First-principles data

r2SCAN run on ZrYS in P4/nmm finished: Bader volume averaged over Y sites = 15.9 Å³, Bader volume averaged over Zr sites = 26.5 Å³, Bader volume averaged over S sites = 25.7 Å³